compound & space group & system & functional & volume [Å3/atom] \\
\hline
GaAl$_5$As$_6$ & Pmm2 & biaxial ε$_∥$ = +2.4%, (001) plane & DFT-LDA & 23 \\
PdS$_2$Br$_6$ & P-1 & under 8 GPa & r2SCAN+rVV10 & 22 \\